r2SCAN+rVV10 run on Ge₂SiO₄(BO₃) (P2, monoclinic) finished: density = 2.98 g/cm³, cohesive energy = 5.75 eV/atom
DD-r2SCANH with spin-orbit coupling run on NaZnF₃ (R3c, rhombohedral) finished: excess of the least direct gap over the band gap by DD-r2SCANH = 0.00 eV
anisotropic Eliashberg theory in PBEsol run on PtGa (P2₁3, cubic) finished: superconducting temperature by anisotropic Eliashberg theory = 0.0 K; vs experiment: superconducting temperature 1.74 K (B20)
r2SCAN+rVV10 run on Cu₂FeGaTe₄ (P4̄m2, tetragonal) finished: calculated band gap = 0.34 eV